First-principles data

- N interstitial inside the layer of free-standing monolayer 2H-MoTe2: HSE (remark: the same atoms are lower as another defect; may be a broken-symmetry spin state; such sites, shapes and spins missed their lab check) M_tot (spin only, q = -1) 2 Bohr magnetons, M_tot (spin only, q = -2) 1 Bohr magnetons
- O adatom on freestanding monolayer 1T-HfSe2: HSE (remark: the same atoms are lower as another defect; such sites, shapes and spins missed their lab check) M_tot (spin only, q = 0) 0.0 Bohr magnetons, dNN(O–Se), q = 0 1.79 Å, height of the O atom above the outermost atomic plane (q = 0) 0.08 Å, q_Bader(O), charge state 0 -1.17 e, M_tot (spin only, q = -2) 0.0 Bohr magnetons, dNN(O–Hf), q = -2 1.77 Å